{"formula": "Cu3Ta", "sg": "P4/mmm", "xc": "PET-OMAD-S (machine-learned potential)", "formation energy [eV/atom]": 0.08}
{"formula": "In2Mg2Se3Te2", "sg": "P-3m1", "xc": "r2SCAN+D3(BJ)", "formation energy [eV/atom]": -0.92}
{"formula": "antiperovskite Mg3NAs", "sg": "Pm-3m", "xc": "LDA", "formation energy [eV/atom]": -0.81}
{"formula": "Li7O2I3", "sg": "I4/mmm", "xc": "MACE-MPA-0 (machine-learned potential)", "formation energy [eV/atom]": -1.57}
{"formula": "SnSr4Si2GeO12", "sg": "P1", "xc": "PBEsol+D3(BJ)", "remark": "doubtful: it includes the strain energy of another functional's geometry", "formation energy [eV/atom]": -2.66}
{"formula": "Ni2B", "sg": "C2/m", "xc": "WC", "remark": "doubtful: it includes the strain energy of another functional's geometry", "formation energy [eV/atom]": -0.36, "lab value": "Ni2B (tetragonal, I4/mcm): formation enthalpy -63.8 kJ/mol (298 K)"}
{"formula": "C15 Co2Ti", "xc": "WC", "formation energy [eV/atom]": -0.35}
{"formula": "ScKSe2", "sg": "R3m", "xc": "HSE06", "formation energy [eV/atom]": -1.71}
{"formula": "normal spinel SnMg2O4", "xc": "LDA", "remark": "doubtful: it includes the strain energy of another functional's geometry", "formation energy [eV/atom]": -2.58}
{"formula": "MgAg2SiTe4", "sg": "I-4", "xc": "AM05", "formation energy [eV/atom]": -0.24}
{"formula": "Zn5Hg3S5Se3", "sg": "P3m1", "xc": "optB88-vdW", "remark": "doubtful: it includes the strain energy of another functional's geometry", "formation energy [eV/atom]": -0.57}
{"formula": "VW3Si4", "sg": "Pmmm", "xc": "PET-OMat-S (machine-learned potential)", "formation energy [eV/atom]": 0.05}